Calculated properties

GeBi$_3$SbTe$_7$ in P3m1 was studied in rev-vdW-DF2, where its mean electron mass equals 0.11 m_e. SiO2 in Ima2 (-1% biaxial strain in the (001) plane) was studied in PBEsol, where its lattice constant a equals 9.766 Å, its lattice constant b equals 8.529 Å, its lattice constant c equals 5.134 Å, its density equals 1.867 g/cm³, its mean distance to the nearest neighbour equals 1.614 Å and its shortest distance from O to its first shell of neighbours equals 1.606 Å. As measured, unstrained SiO2 (hexagonal quartz-like) has a density of 2.65 g/cm³.